r²SCAN gives La4CoAg2 (C2/m) an elastic constant C44 of 14.4 GPa, an elastic constant C55 of 16.8 GPa, an elastic constant C66 of 26.5 GPa, an elastic constant C15 of -11.0 GPa, an elastic constant C25 of -0.9 GPa and an elastic constant C35 of -3.6 GPa.
r²SCAN predicts that Ca3Pd7P2 (Cmmm) has an elastic constant C44 of 30.9 GPa, an elastic constant C55 of 44.4 GPa and an elastic constant C66 of 42.5 GPa.